{"formula": "Al5InAs3Sb3", "sg": "#156", "xc": "GGA-PBEsol", "K_0 [GPa]": 59}
{"formula": "Al2InP2As", "sg": "#44", "xc": "PET-OMAD-S (machine-learned potential)", "cell volume per atom [Å³ per atom]": 23}
{"formula": "CoRuAs", "sg": "F-43m", "xc": "rSCAN", "remark": "doubtful: it includes the strain energy of another functional's geometry", "formation enthalpy [eV per atom]": 0.0}
{"formula": "PbAgTeF", "sg": "#129", "xc": "BEEF-vdW", "remark": "doubtful", "average electron effective mass [m_e]": 0.44}
{"formula": "gadolinium palladium aluminum silicide Gd2PdAl4Si2", "sg": "#139", "xc": "PET-OMat-S (machine-learned potential)", "arithmetic mean of the Voigt and Reuss shear moduli [GPa]": 51.79, "E_VRH [GPa]": 130.6, "elastic modulus C11 [GPa]": 153.7, "elastic modulus C12 [GPa]": 56.38, "elastic modulus C13 [GPa]": 55.63, "elastic modulus C33 [GPa]": 178.3}
{"formula": "La3Cu3Sb4", "sg": "I-43d", "case": "+1.5% biaxial strain in the (110) plane, other dimensions held", "xc": "GGA-PBEsol", "50th-percentile optical transition energy [eV]": 2.037, "energy difference ΔE with respect to the unstrained lattice [meV atom⁻¹]": 6.015, "mean in-plane normal stress in the tension-positive convention [GPa]": 2.718}
{"formula": "Pt2Cu2Zn", "sg": "R-3m", "xc": "r²SCAN", "K_0 [GPa]": 191}
{"formula": "Sn2As2Se5", "sg": "#164", "case": "sheared by +3% between the [1-100] and [0001] axes", "xc": "r2SCAN+D3(BJ)", "computed band-gap energy [eV]": 0.3}
{"formula": "AgInTe2 (silver indium telluride)", "sg": "#26", "xc": "B1WC", "computed band-gap energy [eV]": 0.7, "experiment": "AgInTe2 (chalcopyrite, I-42d): band gap 0.96 eV"}
{"formula": "ordered Al0.6In0.4N", "sg": "#71", "xc": "GGA-PBEsol", "m_h* (harmonic average over directions) [m_e]": 0.580}
{"formula": "NaYbSe2", "sg": "P63/mmc", "xc": "HSE", "density [g/cc]": 5.863, "average distance from each atom to its closest neighbor [Å]": 2.874, "length of lattice vector a [Å]": 4.039, "c-axis lattice parameter [Å]": 14.20, "average of the 6 shortest interatomic distances from the Na site [Å]": 3.056}
{"formula": "ruthenium cobalt nickel silicide RuCo2Ni2Si10", "sg": "#160", "case": "under 3 GPa", "xc": "r²SCAN", "volume change [%]": -1.550}
{"formula": "C12H16Cl4N2O6Pt", "sg": "#2", "case": "under 4 GPa", "xc": "PET-MAD-S 1.6+D3(BJ) (machine-learned potential)", "lowest Γ-point phonon frequency excluding acoustic modes (imaginary reported as negative) [1/cm]": 64.91}
{"formula": "I-copper tungsten sulfide", "sg": "#121", "xc": "r2SCAN+rVV10", "cell volume per atom [Å³ per atom]": 21}
{"formula": "titanium tin sulfide TiSnS4", "sg": "#115", "xc": "r²SCAN", "computed lowest direct bandgap [eV]": 0.638}
{"formula": "Xe (xenon)", "sg": "#225", "xc": "HSE06+D3", "average electron effective mass [m_e]": 0.45}